Calculated properties

At the r2SCAN level, ScPtPdIn intermetallic [F-43m, #216] (remark: without LO-TO splitting) shows an ω_max(Γ) of 216 cm^-1.